DFT results

When Ti-doped InGaZnO₄ (R3m, 25% of In sites substituted, 3.1×10²¹ cm⁻³) (crystal with Ga and Zn in separate layers, periodic array of neutral dopants, at the undoped r2SCAN lattice, no spin-orbit coupling) is calculated with TASK on r2SCAN geometries (remark: not checked against measurements; dopant states pin the Fermi level, so the carrier count is an estimate), the mean energy of the lowest majority-spin Ti d level in the conduction band (above the valence band edge) is 3.20 eV, the bottom of the lowest majority-spin Ti d level in the conduction band (above the valence band edge) is 2.87 eV, the top of the lowest majority-spin Ti d level in the conduction band (above the valence band edge) is 3.26 eV, the electron filling of the lowest-lying majority-spin titanium d level within the conduction band is 96 % and the share on Ti of the lowest majority-spin Ti d level in the conduction band is 88 %.